First-principles data

At the r2SCANh level, cubic Al7 In24 P32 Sb1 [P-43m, no. 215] shows a formation energy of -0.43 eV per atom.
At the r2SCAN level, tetragonal Ca1 Ce2 N5 P1 [I4/mcm, no. 140] shows a formation energy of -1.41 eV per atom.